formula	case	method	remark	V 2p3/2 core-electron binding energy (CEBE) relative to vacuum after calibration to a single measured line [eV]
gaseous triisopropoxooxovanadium (VO(OiPr)3)	V atom (bonded to 4 O), gas phase, single molecule	PBEsol ΔSCF on r2SCAN+rVV10 geometries	its lab check passed, but lacked some of these elements; its calibration, in a metal, may not carry over; less sure for a transition metal in a compound	521.88